Calculated properties

the Zn_In-H complex near the amorphous Al₂O₃/bixbyite In₂O₃(001) interface (3.9 Å into the bixbyite In2O3 from interface 1) was studied in HISS (remark: one site in one model; a metastable level in HSE06; its depth differs with its charge; the same calculation in HSE06 missed its lab check), where its ε(+1/0) − E_VBM of bixbyite In₂O₃ equals 0.64 eV.